{"compound": "NaZnP", "space_group": "P4/nmm, tetragonal", "method": "DFT-r2SCAN", "largest phonon frequency in the Brillouin zone [1/cm]": 321, "highest LO phonon frequency at Γ [1/cm]": 321, "average phonon frequency ⟨ω⟩ [1/cm]": 176, "first-moment Debye temperature [K]": 338, "maximum phonon gap width Δω_max [1/cm]": 0, "zero-point energy correction [meV atom⁻¹]": 32.8}